Computed values

## Ga3Se2S, 2D form, biaxially strained in plane by +1.5%
HSE06@PBE results
calculated bandgap energy: 2.41 eV

## Ge4SSe2Te (Pm, #6), +0.75% axial strain in the [100] direction
PBE0@PBE results
calculated bandgap energy: 1.78 eV

## Ti3SiO8 (C2/m, #12)
hybrid DFT (HSE06) results
calculated bandgap energy: 2.95 eV

## Cs2S (caesium sulphide) (P6_3/mmc, #194)
hybrid DFT (HSE06) results
calculated bandgap energy: 3.05 eV

## Ga2AlAs2Sb (Imm2, #44), -2.25% axial strain in the [100] direction
HSE06@PBE results
calculated bandgap energy: 1.01 eV

## Sn2P (I4_1/amd, #141), (001) in-plane biaxial strain of +0.75%
RPBE results
calculated bandgap energy: 0.00 eV

## fluorite cadmium difluoride (Fm-3m, #225), P = 4 GPa
GW (G0W0@PBE) results
calculated bandgap energy: 5.57 eV
measured: CdF2 (Fm-3m) at ambient pressure: band gap 8.0 eV (approximate value)

## MgCd2SSe2 (Imm2), -3.6% biaxial strain in the (001) plane, other dimensions held
DFT (LDA) results
calculated bandgap energy: 1.21 eV

## NbMo3 (P2/m, #10)
DFT (r2SCAN) results
calculated bandgap energy: 0.00 eV

## WN (tungsten mononitride) (Fm-3m, #225)
DFT (LDA) results
calculated bandgap energy: 0.00 eV

## Co2Ni2SiGe3 (Pm, #6), -3% axial strain in the [010] direction
DFT (r2SCAN) results
calculated bandgap energy: 0.00 eV

## Cr5Te8 (P-3m1, #164), P = 1 GPa
DFT-PBE results
calculated bandgap energy: 0.00 eV

## Ca2ScNbO6 (P4/mmm, #123), constrained to the Pb2ScNbO6 lattice
r²SCAN+rVV10 results
calculated bandgap energy: 1.71 eV

## ordered Ge0.5Si0.5O2 (P2, #3), -1% axial strain in the [001] direction
HSE06@PBE results
calculated bandgap energy: 6.38 eV

## Hf2Ti2C3N (R-3m)
DFT-PBEsol results
calculated bandgap energy: 0.00 eV

## Sn3GeSi2N8 (Pm, #6)
HSE06@PBE results
calculated bandgap energy: 2.49 eV

## NaLi3C2O6 (C2/m, #12), P = 12 GPa
HSE06@PBE results
calculated bandgap energy: 6.38 eV

## Ag4CTe6O (P-62m, #189), constrained to the Li4CTe6O lattice
PBE+D3 results
calculated bandgap energy: 0.00 eV

## Cs2ZrI6 (cesium hexaiodozirconate) (Fm-3m, #225)
PBE0@PBE results
calculated bandgap energy: 3.68 eV

## ordered Mg0.25Cd0.75O (P3m1, #156), +0.5% axial strain in the [0001] direction
HSE06@PBE results
calculated bandgap energy: 1.44 eV

## θ-dinickel silicide (P6_3/mmc, #194), P = 6 GPa
DFT-PBEsol results
calculated bandgap energy: 0.00 eV
measured: Ni2Si (Pnma) at ambient pressure: band gap 0 eV (metallic, no gap)

## KLiTe2 (P63/mmc), at 1.5 GPa
hybrid DFT (HSE06) results
calculated bandgap energy: 0.61 eV

## NaCrS2 (sodium thiochromite) (C2/m, #12)
DFT-PBE results
calculated bandgap energy: 1.07 eV

## SnCdO2 (Cm), -0.5% biaxial strain in the (010) plane
rev-vdW-DF2 results
calculated bandgap energy: 0.00 eV